Simulation summary

[r²SCANh] SiC in P21, no. 4: E_f = -0.28 eV/atom [experimental value: SiC (β, cubic, F-43m): formation enthalpy -65.3 kJ/mol (298 K)]
[r2SCAN meta-GGA] Y4Ca3S8 in C2/m, no. 12: E_f = -2.39 eV/atom
[r2SCAN meta-GGA] Zr2Sc6KN9 in P63/mmc, no. 194: E_f = -1.97 eV/atom
[r2SCAN meta-GGA] AlCo3Si5 in Imm2, no. 44: E_f = -0.38 eV/atom
[r2SCAN meta-GGA] Ru2PrB2 in Fddd, no. 70: E_f = -0.57 eV/atom
[r2SCAN meta-GGA] Ta2V4O15 in P4/n: E_f = -2.68 eV/atom
[r2SCAN meta-GGA] CuSr2Li3Si2O8 in P21212, no. 18: E_f = -2.68 eV/atom
[r2SCAN meta-GGA] W2Ta2SnZr12O36 in C2, no. 5: E_f = -3.32 eV/atom
[r2SCAN meta-GGA] TaAlN2 in P63/mmc, no. 194: E_f = -1.38 eV/atom
[r²SCAN+rVV10] alluaudite-type NaCdIn2P3O12: E_f = -2.30 eV/atom
[r2SCAN meta-GGA] AgTm6Te2 in P-62m, no. 189: E_f = -0.71 eV/atom
[HSE06 hybrid DFT] LiCs2Ge3As in P213, no. 198: E_f = -0.33 eV/atom
[r2SCAN meta-GGA] CdMg3O4 in Cmmm, no. 65: E_f = -2.47 eV/atom
[r2SCAN meta-GGA] NiTi2Te4 in C2/m: E_f = -0.73 eV/atom
[r2SCAN meta-GGA] Zn2Os in P63/mmc, no. 194: E_f = 0.18 eV/atom
[r2SCAN meta-GGA] Ta2Hg2O7 in Imma, no. 74: E_f = -2.12 eV/atom